{"compound": "bare Co(0001)", "system": "Cl atom (in Cl3MoO; bonded to Mo, and to Co of the surface; one of 2 alike) of the adsorbed product of the step MoOCl4 → MoOCl3* + Cl*, coverage 1.19 per nm²", "method": "r2SCAN+rVV10", "remark": "the product may have lower forms", "bond distance R(Cl–Mo) [Å]": 2.37, "r(Cl_ads–Co_surf) [Å]": 2.52, "height h above the top non-H atom of the adsorbate-free slab [Å]": 2.5}
{"compound": "FeSi-type ruthenium monosilicide", "space_group": "P213", "system": "Al_{i}", "method": "r2SCAN", "remark": "the spin is unsure; a lower state may be missing", "unpaired electron number in the q = +3 state": 0.0, "unpaired electron number in the q = +2 state": 1, "Al site-projected magnetic moment inside the PAW augmentation sphere, defect charge +2 [Bohr magnetons]": 0.00}
{"compound": "HfMoP", "space_group": "P-62m", "system": "structure optimized with r2SCAN", "method": "PBEsol + Boltzmann transport with a constant mean free path", "remark": "not checked against measurements", "transverse orbital magnetoresistance ratio averaged over three axes for field times mean free path of 100 T nm [%]": 3.5, "transverse orbital magnetoresistance ratio averaged over three axes for field times mean free path of 1000 T nm [%]": 74, "longitudinal Lorentz-force magnetoresistance Δρ/ρ0 (three-axis mean, B × mean free path = 100 T nm) [%]": 1.9, "longitudinal Lorentz-force magnetoresistance Δρ/ρ0 (three-axis mean, B × mean free path = 1000 T nm) [%]": 33}
{"compound": "platinum", "space_group": "Fm-3m", "system": "Cr_{Pt}", "method": "PBEsol", "remark": "this method missed its lab check", "triply degenerate eigenvalue of the elastic dipole tensor (> 0 for dilatation of the crystal) [eV]": -4.8}
{"compound": "Σ51 (551)[1-10] symmetric tilt grain boundary in rock-salt HfN", "method": "PBEsol + Landauer transport", "remark": "the same calculation in r2SCAN missed its lab check on pure metals' clean boundaries; a lower structure may exist", "specific resistance [fΩ m²]": 0.826, "mean electron reflection probability [%]": 49.0, "specific Landauer conductance (per unit area) [×10¹⁵ S/m²]": 0.5930}
{"compound": "AgCl(100)", "system": "reaction Ag(CF3COO)* → Ag vacancy + Ag(CF3COO)(g) at a top Ag atom (originally bonded to 4 Cl), 1.81 nm² cell", "method": "ωB97M-V//r2SCAN+rVV10", "remark": "not checked against measurements; the whole slab distorted, so it may not be the real surface", "E_des of the etch product [eV]": 2.73}
{"compound": "gas-phase reaction Ru(thd)2(CO)2 + NH3 → Ru(NH2)(thd)(CO)2 + Hthd", "system": "thd: 2,2,6,6-tetramethyl-3,5-heptanedionato", "method": "PBE0-D3(BJ)", "remark": "not checked against measurements; the barrier from the reactants' complex may be much higher", "one-step activation enthalpy at 298 K relative to the separated reactants [kJ mol⁻¹]": 135.6, "activation entropy at 298 K and 1 bar for a single step, relative to separated reactants [J/(mol K)]": -150}
{"compound": "interstitial H near the Si3N4/Si(001) interface", "system": "4.3 Å inside a-Si3N4 from interface 2, coordinated by 1 N (q = +1) or 1 Si (q = -1)", "method": "HSE06", "remark": "one site in one model; one charge is only metastable; this method missed its lab check", "+1/0 trap level above the silicon valence band edge [eV]": 2.77, "(+1/0) charge transition level below the CBM of Si [eV]": -1.65, "ε(+1/0) − E_VBM, a-Si3N4 [eV]": 4.30, "(+1/0) charge transition level below the CBM of amorphous Si3N4 [eV]": 0.14, "0/-1 trap level above the silicon valence band edge [eV]": -0.69, "(0/-1) charge transition level below the CBM of Si [eV]": 1.81}
{"compound": "dissociation of adsorbed WF into adsorbed W and F on W(110)", "method": "rev-vdW-DF2", "remark": "this method missed its lab check", "intrinsic activation energy of the surface step, from the adsorbed reactant [eV]": 0.96}
{"compound": "BH3/β-Si3N4(0001) with 6.0 NH2 and 6.0 NH per nm²", "system": "associative (non-dissociative) adsorption at 0.67 nm⁻²", "method": "RPBE-D3//r2SCAN+rVV10", "remark": "not checked against measurements", "E(adsorbate/surface) − E(surface) − ½E(B2H6) [eV]": -0.70}
{"compound": "W/Mo(110), single adatom at a close-packed step", "method": "r2SCAN+rVV10", "remark": "the slab's magnetism may be an artefact", "relative energy of the lower-edge step site (terrace = 0) [eV]": -0.701}
{"compound": "F-43m SiGe with [Tl_Ge] = 1.5×10²¹ cm⁻³ (6.25% of Ge sites)", "system": "neutral dopants arranged periodically in an ordered alloy, fixed undoped r2SCAN cell, without spin-orbit interaction", "method": "r2SCAN", "remark": "not checked against measurements", "spectral weight of the unfolded band at the Fermi surface [%]": 66, "site-projected band weight on Tl (Fermi surface) [%]": 11, "host band weight on the substitution site before doping (at the Fermi surface) [%]": 3.7}
{"compound": "amorphous SiO2 (4.1 OH/nm²)", "system": "etch step (*O)3SiF + HF(g) + H2O(g) → (*O)2SiF2 + *OH + H2O(g) (HF breaking the Si-O back bond, with H2O as the proton's relay), 1.45 nm² cell, Si site starting with one 1.59 Å bond to F and 1.60, 1.62 and 1.63 Å bonds to O", "method": "transition-state theory on RPBE//r2SCAN+rVV10", "remark": "r2SCAN+rVV10 missed its lab check on barriers; a higher saddle may lie on the way; one patch of a glass that a learned potential made; one site of one small amorphous model; the reference surface relaxed to a lower form; the surface is metastable, as it has a lower form", "log10 of the kinetic constant in s⁻¹ for the adsorbed molecule passing over the barrier at 25 °C": -2.3, "log10 of the kinetic constant in s⁻¹ for the adsorbed molecule passing over the barrier at 250 °C": 3.5, "log10 of the kinetic constant in s⁻¹ for the adsorbed molecule passing over the barrier at 600 °C": 6.6}
{"compound": "Li4RhH4", "space_group": "I4/m", "system": "structure optimized with r2SCAN", "method": "r2SCAN + SOC", "resistivity–mean free path product for transport along a, constant-λ approximation [×10⁻¹⁶ Ω m²]": 25.2, "(ρ₀λ)_c, constant mean free path [×10⁻¹⁶ Ω m²]": 14.9, "ρ×λ figure of merit (constant mean free path, from the isotropic average of the conductivity tensor) [×10⁻¹⁶ Ω m²]": 20.5}
{"compound": "Ru(0001) with an adatom", "system": "reaction Ru(CO)5* → Ru(CO)5(g) at the added Ru atom (originally bonded to 3 Ru), 1.57 nm² cell", "method": "rev-vdW-DF2//r2SCAN+rVV10", "remark": "not checked against measurements; a state may be metastable; its electronic state is in doubt", "E_des of the etch product [eV]": 3.03}
{"compound": "TiI4 adsorbate on Al-terminated γ-TiAl (110)", "method": "detailed balance with unit sticking on rev-vdW-DF2", "remark": "this method missed its lab check on binding energies; an adsorbed state has a lower form, perhaps behind a barrier", "log10 of the rate constant for desorption in s⁻¹ at 200 °C": 7.0, "log10 of the rate constant for desorption in s⁻¹ at 300 °C": 8.6, "log10 of the rate constant for desorption in s⁻¹ at 400 °C": 9.7}
{"compound": "interstitial O in amorphous InGaZnO4 of low density (4.75 g/cm³)", "system": "at a site where it rests at charge 0 as a peroxide ion, with O bonded to Zn at 1.92 Å, In at 2.20 Å, and O bonded to In at 2.14 Å, In at 2.31 Å, Fermi level at the conduction band minimum, against ½O2", "method": "HISS", "remark": "a learned potential made the glass; not checked against measurements, and a related check on crystals missed; one site in one model; includes a lasting rearrangement of the glass", "energy of formation for charge state 0 [eV]": 0.63}
{"compound": "tungsten disilicide", "system": "ledge along [1-10] on the (110)-oriented surface, C11b structure, unreconstructed, one layer high, from the vicinal (2 2 -1) surface with terraces 15.6 Å wide, lowest-energy edge termination in PBEsol at midway chemical potentials, whose least coordinated atom is Si with 5 neighbours, with 1 more Si atom per period than the crystal and its terraces would have", "method": "r2SCAN+rVV10 on rescaled PBEsol geometries", "remark": "rough, as it depends on the slab's thickness; such dipoles came out smaller than the few measured ones", "electric dipole moment of one repeat length of step (positive for work function change ΔΦ < 0) [D]": -0.107}
{"compound": "EtOH adsorbed on diamond(100)-(2×1), with one H on each dimer atom", "system": "associative (non-dissociative) adsorption at 0.99 nm⁻²", "method": "r2SCAN+rVV10", "E_def,surf [eV]": 0.00, "deformation energy of the adsorbate [eV]": 0.00, "interaction energy of adsorbate and substrate frozen in their adsorbed geometries [eV]": -0.28, "dispersion component of the adsorption energy from the nonlocal correlation functional [eV]": -0.19}
{"compound": "OH-terminated amorphous HfO2 (6.7 OH nm⁻²)", "system": "reaction Hf(NMe2)4 → HfC8H24N4(H)* (in which the surface's O-H bond parts, with what it took from the surface in brackets; Hf(NMe2)4 = tetrakis(dimethylamido)hafnium) at a full inhibitor layer of 1,3-dimethylimidazol-2-ylidene (bound by IMe + H* → C5H9N2*; 0.8 per nm²), 1.19 nm² periodic slab, gas held at 10 Pa", "method": "transition-state theory on HSE06-D3(BJ)//r2SCAN+rVV10", "remark": "not checked against measurements; crowded by its periodic images; one patch of a glass that a learned potential made; other bonds change too; the product can fall back, so it assumes a further step that takes 1 s; with estimated vibrations", "base-10 logarithm of the per-site net rate in s⁻¹ at 150 °C, assuming no competing reactions": 3.9, "base-10 logarithm of the per-site net rate in s⁻¹ at 250 °C, assuming no competing reactions": 1.4, "base-10 logarithm of the per-site net rate in s⁻¹ at 350 °C, assuming no competing reactions": -2.1}
{"compound": "lutetium monosilicide", "space_group": "Cmcm", "method": "RPBE", "remark": "not checked against measurements", "resistivity–mean free path product for transport along a, constant-λ approximation [×10⁻¹⁶ Ω m²]": 45.2, "ρλ along the b axis at constant λ [×10⁻¹⁶ Ω m²]": 31.2, "(ρ₀λ)_c, constant mean free path [×10⁻¹⁶ Ω m²]": 7.62, "direction-averaged ρ₀λ product (constant mean free path approximation) [×10⁻¹⁶ Ω m²]": 16.2}
{"compound": "an isolated pair of neutral Ti and Ir atoms", "system": "lowest electronic state found, spin-unrestricted", "method": "scalar-relativistic r2SCAN", "number of spin-up minus spin-down electrons with the atoms 1.3 Å apart": 1, "number of spin-up minus spin-down electrons with the atoms 1.4 Å apart": 1, "number of spin-up minus spin-down electrons with the atoms 1.5 Å apart": 1, "number of spin-up minus spin-down electrons with the atoms 1.6 Å apart": 1, "number of spin-up minus spin-down electrons with the atoms 1.8 Å apart": 1}
{"compound": "oxygen vacancy in amorphous In–Ga–O (In:Ga = 1:1)", "system": "sample #3, 180 atoms", "method": "r2SCAN + transition-state theory", "remark": "a learned potential made the glass; not checked against measurements; corrected for the glass's own relaxation", "log10 D (cm²/s) at 100 °C, q = +2": -24.3, "log10 D (cm²/s) at 200 °C, q = +2": -19.3, "log10 D (cm²/s) at 300 °C, q = +2": -16.1, "log10 D (cm²/s) at 400 °C, q = +2": -13.8}
{"compound": "gas-phase reaction PCl3 + HF → PFCl2 + HCl", "method": "ωB97M-V//PBE0-D3(BJ)", "ΔH_rxn at 298 K [kJ mol⁻¹]": -36.3, "G(products) − G(reactants) at 298 K and 1 bar [kJ mol⁻¹]": -39, "G(products) − G(reactants) at 500 K and 1 bar [kJ mol⁻¹]": -41, "G(products) − G(reactants) at 700 K and 1 bar [kJ mol⁻¹]": -43}
{"compound": "zinc-blende GaAs", "space_group": "F-43m", "system": "vacancy of Ga, charge 0, spin 3/2, about C3v symmetry, nucleus: Ga with 4 As at 2.45 to 2.46 Å, 6.19 Å from the atom with the most spin, mean of 3 alike", "method": "PBEsol on HSE06 geometries", "remark": "not a gapped ground state in this method", "Voronoi atomic spin population ρ [electrons]": 0.011}
{"compound": "second transition state in the aqueous cleavage of the Si-H bond of Si(GeH3)2(SiH3)-H (a cluster model of SiGe) by OH⁻", "system": "3 further explicit waters, etchant at 1 mol/L, associative path; at this point: Si-H breaks", "method": "ωB97M-V/SMD//B3LYP-D4", "Si–H(leaving group) Wiberg bond index": 0.15, "charge of the central Si in Knizia's intrinsic atomic orbital scheme [e]": 0.60, "leaving H atom charge (IAO) [e]": -0.43}
{"compound": "Ce-doped orthorhombic Pbcn Hf0.5Zr0.5O2 with 6.25% of cation sites doped", "system": "in-plane cell vectors of the polar phase's (111) plane scaled by +2% biaxial strain, own orientation of lowest energy, one special quasi-random Hf15Zr15Ce2O64 cell", "method": "r2SCAN+rVV10", "remark": "not checked against measurements", "energy referenced to the polar Pca21 film [meV per formula unit]": 61.5}
{"compound": "uncovered TiN(100) vs. amorphous Si3N4 functionalized with NH2 at 4.3/nm² and NH at 4.3/nm²", "system": "initial uptake of (2,4-dimethylpentadienyl)(ethylcyclopentadienyl)ruthenium after the inhibitor butanal (100 Pa; a layer with a one-molecule gap in each cell wherever it stays), p_precursor = 10 Pa", "method": "transition-state theory on r2SCAN+rVV10 (no better than guessing on published processes)", "remark": "this method missed its lab check on sticking probabilities; first steps on ideal surfaces, not a film's selectivity; one patch of a glass that a learned potential made; the slab has a lower form; this approach missed its lab check on selectivity; uptake on Si3N4 may be too low; uptake on TiN(100) may be too low", "log10(rate on TiN(100) / rate on Si3N4) at 250 °C": -30.4, "log10(rate on TiN(100) / rate on Si3N4) at 350 °C": -26.5}
{"compound": "gaseous ethylbenzene (PhEt)", "system": "C atom (bonded to 2 H and 2 C), in the isolated-molecule limit", "method": "r2SCAN+rVV10", "bond distance R(C–H) [Å]": 1.09, "shortest C–C bond length [Å]": 1.50, "d_max(C–C) [Å]": 1.53}
{"compound": "polar orthorhombic (Pca21) HfO2 with Mg on 3.12% of the cation sites and compensating vacancies on 1.56% of the O sites", "system": "(001) film at -2% biaxial strain, one quasi-random Hf31MgO63 cell, uniform polarization reversal with the polar and spacer layers swapping roles", "method": "r2SCAN+rVV10", "remark": "not checked against measurements", "polarization switching barrier [meV per formula unit]": 83.7, "relative energy of the reversed state (initial state = 0, dopants not redistributed) [meV per formula unit]": 24.6, "c-axis spontaneous polarization, half the polarization change on switching [μC/cm²]": 57.0}
{"compound": "amorphous In-Ga-Zn oxide (In:Ga:Zn = 2:1:1)", "system": "In atom (bonded to 5 O at 2.05 to 2.40 Å), defect-free, quenched sample 7", "method": "r2SCAN", "remark": "such values missed their lab check, which had only other elements; a learned potential made the glass", "quadrupole coupling constant C_Q of ¹¹⁵In [MHz]": -240, "EFG asymmetry parameter η": 0.31}
{"compound": "isolated slab of 4 cation layers cleaved from bulk rutile TiO2 (P42/mnm) along the (110) plane", "system": "cell: 2×1, cell area: 38 Å², HF uptake: 2 per face per cell", "method": "one-shot HSE06 on r2SCAN+rVV10 orbitals and geometries", "remark": "not checked against measurements", "γ_surf (mean of both faces, relative to the crystal and free HF at 0 K) [J m⁻²]": -0.45, "total-energy change on adsorption per HF added to the pristine slab (negative if stabilizing) [eV]": -1.088}